{"compound": "AlNb3O6", "space_group": "P-1", "method": "DFT (r2SCAN)", "calculated density [g/cm³]": 6.09, "atomization energy per atom [eV/atom]": 6.59}
{"compound": "AgBr", "space_group": "P-421m", "method": "r2SCAN+rVV10", "calculated VBM–CBM gap [eV]": 1.2, "measured": "AgBr (Fm-3m): band gap = 2.81 eV (approximate)"}
{"compound": "Fe9Si", "space_group": "P4/mmm", "system": "(110)-oriented surface", "method": "DFT (r2SCAN)", "E_surf [J/m2]": 2.3}
{"compound": "Cu3FeRh4O9", "space_group": "P-6m2", "method": "r2SCAN+U", "calculated density [g/cm³]": 6.77, "signed distance to the hull of all other phases (positive above) [meV/atom]": 17}